r²SCAN ΔSCF on r²SCAN+rVV10 geometries predicts that a surface Ru atom (bonded to H, 6 Al and 4 Ru, and to C and Pt of the adsorbate; 0.2 Å above the adsorbate-free surface's top heavy atom) beside intact adsorbed Pt(MeCp)Me3 on bare RuAl(110) (coverage 1.00 per nm²) (remark: its lab check passed, but had no case like this; partly dissociated, with a bond stretched by over 18%; at best metastable, as a reacted form is lower) has a ΔBE(Ru 3d5/2) vs. the substrate peak of 0.46 eV, a Ru 3d5/2 core-level shift excluding final-state screening, relative to the same line of the substrate of 0.55 eV and a Ru 3d5/2 core-level shift from the substrate line (final-state part only) of -0.09 eV.